Compound; Space group; System; Method; Remark; Result
ZnCu₂SiTe₂Se₂; C2; (100)-oriented surface, top layer a half-occupied layer of Cu, then Te, from the bulk band edges; r²SCAN; -; E_vac − E_VBM 4.5 eV
yttrium copper oxide (Y₃CuO₆); P-1; vanadium at the copper position; r2SCAN with HSE06 band edges; further charges may be stable; "number of singly occupied orbitals in the +2 charge state 0.00; number of singly occupied orbitals in the +1 charge state 1"
Mg₄Se₃S; Pmn2₁; sulfur monovacancy (VS); DD-RSH-CAM; further charges may be stable; "(0/2+) thermodynamic transition level above the valence band edge 2.74 eV; (0/2+) thermodynamic transition level below the conduction band edge 2.07 eV; (1-/0) thermodynamic transition level above the valence band edge 4.62 eV; (1-/0) thermodynamic transition level below the conduction band edge 0.19 eV"
baddeleyite-type HfO₂; -; hydrogen–scandium complex (Hᵢ–Sc_Hf); PBE0; -; "(0/1+) thermodynamic transition level above the valence band edge 0.71 eV; (2-/0) thermodynamic transition level above the valence band edge 4.76 eV"